At the r2SCAN level, interstitial Ag in β-Si3N4 (P63/m) (charge -1) (remark: such values missed their lab check) shows an initial-state N 1s core-level shift ΔE$_B$ with respect to the perfect crystal for the atom at 4.3 Å from the defect centre of -0.72 eV, a N 1s core-electron binding energy shift ΔCEBE referenced to defect-free bulk (initial-state model, mean of 2 atoms at a distance of 4.7 Å from the defect centre) of -0.48 eV and an initial-state N 1s core-level shift ΔE$_B$ with respect to the perfect crystal for the atom at 5.3 Å from the defect centre of -0.50 eV.
According to r2SCAN, interstitial N next to interstitial N in wurtzite GaN (P63mc) (charge +2) (remark: such values missed their lab check) has an initial-state N 1s core-level binding-energy shift relative to the perfect crystal (single atom 0.6 Å from the defect center, lower value of the 2 inequivalent sites at that distance) of 4.70 eV, a N 1s BE(defective) − BE(pristine), initial state only, single atom, higher-valued of 2 kinds of site at 0.6 Å from the defect centre of 4.78 eV, an initial-state N 1s core-level shift ΔE$_B$ with respect to the perfect crystal for the atom at 1.7 Å from the defect centre of 2.25 eV, an initial-state N 1s core-level shift ΔE$_B$ with respect to the perfect crystal for the atom at 1.8 Å from the defect centre of 2.58 eV, a N 1s core-electron binding energy shift ΔCEBE referenced to defect-free bulk (initial-state model, mean of 2 atoms at a distance of 2.9 Å from the defect centre) of 0.79 eV and a N 1s core-electron binding energy shift ΔCEBE referenced to defect-free bulk (initial-state model, mean of 2 atoms at a distance of 3.1 Å from the defect centre) of 0.78 eV.